First-principles data

Q: What does r2SCAN+rVV10 give for ordered Sn0.375Ge0.625Se (P1)?
A: The hole conductivity effective mass (directional harmonic mean) is 0.394 m_0 and the total energy minus that of the Cm configuration in which 75% of pairs are unlike is -1.139 meV per atom.

Q: What does PBEsol+D3(BJ) give for PbZnSeTe (P3m1)?
A: The hole conductivity effective mass (directional harmonic mean) is 0.335 m_0.